Simulation summary

When hexagonal aluminum nitride (AlN) (P-6m2, No. 187) is calculated with r²SCAN (remark: doubtful: it includes the strain energy of another functional's geometry), the energy relative to wurtzite is 862.8 meV per atom.

We ran LDA on BCT-OZn (remark: doubtful: it includes the strain energy of another functional's geometry) and found that its energy relative to wurtzite is 36.83 meV per atom.

When rocksalt GaN is calculated with r2SCAN+D3(BJ) (remark: doubtful: it includes the strain energy of another functional's geometry), the energy relative to wurtzite is 387.6 meV per atom.

When zinc-blende CdS (F-43m) is calculated with SevenNet-0 (machine-learned potential), the energy relative to wurtzite is 1.33 meV per atom.